| Compound | Symmetry | Case | Method | Remark | Result |
|---|---|---|---|---|---|
| α-cristobalite SiO₂(101) surface with 4.9 single silanol groups per nm² | - | N atom (in C16H41HfN4; bonded to 2 C and Hf; N-C 1.45 to 1.46 Å, N-Hf 2.03 Å; one of 2 alike) of reacted Hf(NEt2)4 (turned into C16H41HfN4 (with H from the slab, on O)), adsorption density 0.61 nm⁻² | r2SCAN ΔSCF on r2SCAN+rVV10 geometries | not checked against measurements; other products may be lower | core-level N 1s binding-energy shift (relative to N bonded to 2 C and Hf in gaseous Hf(NEt2)4) -0.16 eV; initial-state part of the N 1s shift (relative to N bonded to 2 C and Hf in gaseous Hf(NEt2)4) 0.38 eV |
| cubic copper (Cu) | Fm3̄m | randomly distributed Ti_Cu substitutional defects, concentration of 12.0 per 100 host sites | PBEsol | - | root-mean-square displacement of the atoms from their lattice sites 0.07 Å; largest principal strain against the perfect crystal at equal volume (in any cell, uncertain by up to 2 points) 0.4 % |
| zircon-type hafnium(IV) silicate | - | Y(Hf)–B(Si) complex, charge 0, atom: Y with 8 O at 2.18 to 2.64 Å, part of the defect | HSE06 ΔSCF on r2SCAN geometries | such values missed their lab check, which had only other elements | core-level Y 3d binding-energy shift (relative to Y on Hf's site at charge -1) 0.81 eV |
| a-InGaO (In:Ga = 1:1) | - | O atom (bonded to 3 In and 1 Ga; 3.93 Å from the defect) at an O vacancy holding one H (charge -1; as H on metal; the missing O was bonded to 2 In and 1 Ga; nearest metals Ga at 1.5 Å, In at 1.8 Å, In at 2.3 Å, Ga at 3.0 Å and Ga at 3.3 Å) | HSE06 on r2SCAN geometries | such values missed their lab check; a learned potential made the glass; it may ionize in a larger cell; metals trap two of the electrons, and in HSE06 such forms are almost never as stable as charge +1 | quadrupole coupling C_Q of ¹⁷O 3.22 MHz |
| SiH₃N(CH₃)₂* → SiH₂N(CH₃)₂* + H* step on RhSi(011) with Si termination, MnP prototype, axes b < a < c, and 7.6 Cl per nm² preadsorbed | - | periodic surface cell of 1.58 square nanometres | harmonic transition-state theory on r2SCAN+rVV10//rev-vdW-DF2 | the same calculation in rev-vdW-DF2 missed its lab check on clean surfaces' barriers; the layer rearranges into a higher form than its reference, and a lower one may exist; may be too fast, as any rise to the separated fragments isn't counted | log10 of the forward rate constant in s⁻¹ (200 °C) 12.6; log10 of the forward rate constant in s⁻¹ (300 °C) 12.7; log10 of the forward rate constant in s⁻¹ (400 °C) 12.8; log10 of the reaction probability per collision from the gas (300 °C, if the layer doesn't block it) 0.0 |
| rutile titanium(IV) oxide | P4₂/mnm | Hᵢ–Ga(Ti) complex, charge 0, atom: O with 1 H at 0.98 Å, 1 Ga at 2.03 Å and 2 Ti at 2.13 to 2.14 Å, 1.0 Å from the defect | r2SCAN | - | Bader charge of O (ground state) -1.30 e; change in the Bader charge of O (from the perfect crystal) -0.13 e |
| aqueous half-reaction [Co(C10H12N2O8)]⁻ + H2O + e⁻ ⇌ [Co(C10H12N2O8)(H2O)]²⁻ | - | ligand, in any protonation state: ethylenediaminetetraacetate | PBE0-D3(BJ)/SMD//B3LYP-D4 with 12 explicit outer waters | the method's mean absolute error on like measurements is 0.19 V | standard reduction potential vs SHE 0.74 V |
| amorphous In-Ga-Zn-O (In:Ga:Zn = 1:1:4) | - | H atom (neighbours Zn at 1.57 Å (which has 3 O), In at 1.95 Å (4 O); nearest O at 2.34 and 2.54 Å) at an O vacancy with one H 3.6 Å away (charge 0; as H on metal; the missing O was bonded to 2 In and 2 Zn; the metals nearest to the vacant site are In at 1.9 Å, In at 2.2 Å, Zn at 2.3 Å, Zn at 2.5 Å and In at 3.5 Å) | HSE06 on r2SCAN geometries | a learned potential made the glass; it may ionize in a larger cell; this form is never the stable one in HSE06 | net s spin on the atom (in its PAW sphere) 0.001 electrons |
| H-terminated Ge(111) with one H per top-layer Ge atom | - | etch step (*Ge)SiBr3 + Br(g) → *Ge• + SiBr4(g) (Br• breaking the last Si-Ge back bond, from the Si side), in-plane supercell area: 1.25 nm2 | HSE06-D3(BJ)//r2SCAN+rVV10 | not checked against measurements; its electronic state is in doubt; the gas has taken charge in one state, which semilocal DFT tends to put too low; without the halogen atom's spin-orbit coupling | adsorption energy before reaction (negative if bound) -0.27 eV |
| theta-aluminum(III) oxide | - | Mg(Al)–F(O) complex, +1 charge state, total spin 1/2, 3-coordinate O site (average O–Al distance 1.83 Å) and 6-coordinate Al site (average Al–O distance 1.93 Å), approximate point group C1 | r2SCAN on HSE06 geometries | HSE06, which gave the structure, may spread the hole too far | net spin on all the Al atoms -0.02 electrons; net spin on all the F atoms 0.00 electrons; net spin on all the Mg atoms 0.00 electrons; net spin on all the O atoms 1.02 electrons |
| baddeleyite (zirconium(IV) oxide) | - | Fᵢ–F(O) complex, charge -1, spin 1/2, on the O site with 3 Zr at a mean 2.09 Å, about C1 symmetry, nucleus: Zr with 7 O at 2.05 to 2.21 Å, 4.08 Å from the atom with the most spin | HSE06 | hardly checked against measurements for such a metal; much of the isotropic part may be the PAW potential's error; the isotropic part is numerically unsure by about 3 MHz; the orbital term is left out, and may be large; the isotropic part lacks core polarization | isotropic ⁹¹Zr hyperfine coupling a -6.14 MHz |
| solid Cr(C11H10)(CO)3 (C11H10 has SMILES C1=CC2CC1c1ccccc12) | - | molecular crystal, orthorhombic Pna2_1, primitive cell with 4 formula units | r2SCAN-D4//rev-vdW-DF2 | the same calculation in rev-vdW-DF2 missed its lab check on differences between like compounds | static sublimation energy (no vibrations) 111.5 kJ/mol; sublimation enthalpy at 298 K 105.4 kJ/mol; D4 dispersion part of the static sublimation energy 61.0 kJ/mol |